[r2SCAN+SOC] ordered Hf₀.₂Zr₀.₈C(110) surface (space group #139), 4.7 Å film: work function = 2.98 eV
[HSE06] Hf₄C₂AsSe(112̄0) surface (space group #187), 8.5 Å film: work function = 3.70 eV